Crystal	Symmetry	Theory	Cell volume per atom [A^3/atom]
BeNH	Pmn21	r²SCAN	9